Computed values

- Ba2IrGa3 [P63/mmc, #194]: r2SCAN wavelength (dip in reflectance) 520 nm, reflectance (dip in reflectance) 41 %
- ScZr2Pd3 [P4/mmm, #123]: r2SCAN wavelength (dip in reflectance) 410 nm, reflectance (dip in reflectance) 25 %
- WPd2Cu [P4/mmm, #123]: r2SCAN wavelength (dip in reflectance) 460 nm, reflectance (dip in reflectance) 56 %
- HfTiIrPd [F-43m, #216]: r2SCAN wavelength (dip in reflectance) 460 nm, reflectance (dip in reflectance) 26 %
- Sc2AgIn3 [Pmm2, #25]: r2SCAN wavelength (dip in reflectance) 470 nm, reflectance (dip in reflectance) 45 %
- Y8SiP3Te4 [R-3m, #166]: r2SCAN+rVV10 wavelength (dip in reflectance) 530 nm, reflectance (dip in reflectance) 28 %
- MgCuIn [P-62m, #189]: r2SCAN wavelength (dip in reflectance) 720 nm, reflectance (dip in reflectance) 65 %
- BaSrSn2Bi [Imm2, #44]: r2SCAN+rVV10 wavelength (dip in reflectance) 460 nm, reflectance (dip in reflectance) 39 %
- In4GaSn2 [R-3m]: r2SCAN wavelength (dip in reflectance) 540 nm, reflectance (dip in reflectance) 75 %
- Sc4Pt5Al [P4/mmm]: r2SCAN wavelength (dip in reflectance) 400 nm, reflectance (dip in reflectance) 20 %
- MgRhP [P-62m, #189]: r2SCAN wavelength (dip in reflectance) 480 nm, reflectance (dip in reflectance) 34 %
- WFeNi2 [I-4m2, #119]: r2SCAN wavelength (dip in reflectance) 670 nm, reflectance (dip in reflectance) 55 %
- BaNi2In5 [Immm, #71]: r2SCAN wavelength (dip in reflectance) 570 nm, reflectance (dip in reflectance) 50 %
- La2Ru3B5 [C2]: r2SCAN wavelength (dip in reflectance) 410 nm, reflectance (dip in reflectance) 44 %
- MnFeSi [P3m1, #156]: r2SCAN wavelength (dip in reflectance) 650 nm, reflectance (dip in reflectance) 50 %
- MgScS2 [R-3m, #166]: r2SCAN wavelength (dip in reflectance) 560 nm, reflectance (dip in reflectance) 10 %
- La4P2Cl3 [P-3m1, #164]: r2SCAN+rVV10 wavelength (dip in reflectance) 600 nm, reflectance (dip in reflectance) 6 %
- CrSeS [R3m]: r2SCAN+rVV10 wavelength (dip in reflectance) 700 nm, reflectance (dip in reflectance) 25 %
- TaPt6Cu [P4/mmm, #123]: r2SCAN wavelength (dip in reflectance) 720 nm, reflectance (dip in reflectance) 58 %
- IrZnGa4 [I4/mcm, #140]: r2SCAN wavelength (dip in reflectance) 520 nm, reflectance (dip in reflectance) 41 %
- TiFe6Sn6 [P6/mmm]: r2SCAN wavelength (dip in reflectance) 740 nm, reflectance (dip in reflectance) 54 %
- Ta3Zn4 [I4/mmm]: r2SCAN wavelength (dip in reflectance) 410 nm, reflectance (dip in reflectance) 46 %
- NbWMo2 [Fm-3m, #225]: r2SCAN wavelength (dip in reflectance) 550 nm, reflectance (dip in reflectance) 53 %
- Sc5Pd3 [P63/mcm, #193]: r2SCAN wavelength (dip in reflectance) 390 nm, reflectance (dip in reflectance) 35 %
- Y2Pd4ZnSn3 [P-4m2, #115]: r2SCAN wavelength (dip in reflectance) 410 nm, reflectance (dip in reflectance) 34 %
- La4RhIr2 [C2/m]: r2SCAN wavelength (dip in reflectance) 480 nm, reflectance (dip in reflectance) 42 %
- La9Al3O2 [P-3m1, #164]: r2SCAN wavelength (dip in reflectance) 560 nm, reflectance (dip in reflectance) 59 %
- Nb4AuGaC2 [P-6m2]: r2SCAN wavelength (dip in reflectance) 550 nm, reflectance (dip in reflectance) 47 %
- Mg2Au2In [P4/mbm]: r2SCAN wavelength (dip in reflectance) 560 nm, reflectance (dip in reflectance) 81 %
- ordered Hf0.5Zr1.5BiAs [P3m1, #156]: r2SCAN wavelength (dip in reflectance) 520 nm, reflectance (dip in reflectance) 45 %
- Hf6SnC [R-3, #148]: r2SCAN wavelength (dip in reflectance) 460 nm, reflectance (dip in reflectance) 46 %
- Tl2RhF8 [C2/m, #12]: r2SCAN wavelength (dip in reflectance) 410 nm, reflectance (dip in reflectance) 3 %